[transition-state theory on rev-vdW-DF2//r²SCAN+rVV10] hydroxylated α-Al2O3 substrate, (0001) face, bridging OH site density 15.3 nm⁻², reaction O-H* + InMe3 → O-InMe2* + CH4 (first ligand exchange), 1.37 nm² cell (remark: r2SCAN+rVV10 missed its lab check on barriers): log10 of the rate constant of crossing the barrier in s⁻¹ (from the adsorbed state, 300 °C) = 5.0, log10 of the rate constant of crossing the barrier in s⁻¹ (from the adsorbed state, 400 °C) = 6.2
[harmonic transition-state theory on optB88-vdW//rev-vdW-DF2] reaction Ru(EtCp)2* → Ru(cyclo[C(CHCH3)CHCHCHCH])(EtCp)* + H* on Ru(0001) precovered with 1.3 (EtCp) per nm², 1.59 nm² cell (remark: the same calculation in rev-vdW-DF2 missed its lab check on clean surfaces' barriers; may be too fast, as any rise to the separated fragments isn't counted): log10 of the forward rate constant in s⁻¹ (200 °C) = 6.9, log10 of the forward rate constant in s⁻¹ (300 °C) = 8.0, log10 of the forward rate constant in s⁻¹ (400 °C) = 8.8